Compound & System & Functional & Remark & Mixing enthalpy ΔH_mix with respect to SnPtS4 and SnPtSe4 in the same 2D structure [meV/atom] \\
\hline
SnPtSe2S2 & sheet & revPBE & doubtful: it includes the strain energy of another functional's geometry & 21.29 \\
Sn2Pt2Se5S3 & sheet & PET-OMAD-S (machine-learned potential) & - & 13.70 \\
Sn2Pt2Se3S5 & 2D form & HSE & doubtful: it includes the strain energy of another functional's geometry & 18.74 \\
Sn2Pt2Se7S & 2D form & SevenNet-l3i5 (machine-learned potential) & - & 2.239 \\
SnPtSeS3 & 2D form & MACE-MPA-0 (machine-learned potential) & - & 9.927 \\